DFT results

Task: estimate the PBEsol ΔSCF on r2SCAN+rVV10 geometries result for a surface Hf atom (bonded to 6 O and H; 1.6 Å below the adsorbate-free surface's top heavy atom; one of 2 alike) beside intact adsorbed SiH4 on hydroxylated monoclinic HfO2 (-111) facet with 2.3 terminal OH and 2.3 μ-OH groups per nm² (coverage 0.76 per nm²) (remark: its lab check passed, but had no case like this; less sure for a transition metal in a compound).
Answer: Hf 4f7/2 relative binding energy (substrate line set to zero) 0.05 eV

Q: What does DFT-PBEsol give for C-for-O substitution in a monoclinic HfO2(001) stack with Ti3AlC(001) electrodes on both sides (1.5 Å from the electrode's outer plane at interface 1, at a site bonded to 2 Hf + 1 Ti, 7.5×10¹³ per cm²) (remark: one site in one model; the defect moves or rebonds away from this site; the oxide holds a little charge at the Fermi level; only its sign was checked against measurements)?
A: The electron Schottky barrier shift (positive if the effective work function rises) is 0.15 eV.

Q: What does r2SCAN + SOC give for Rh5Ga2As (Pbam) (r2SCAN structure, axes c < a < b)?
A: The ballistic conductance per unit area across the (111) plane is 0.433 ×10¹⁵ S/m².

Task: estimate the r2SCAN+rVV10 result for substitutional Re–Se vacancy complex, with Re at the W site, in freestanding monolayer 2H-WSe2 (remark: not checked against measurements).
Answer: formation energy when neutral (from hcp Re, bcc W and solid Se) 3.71 eV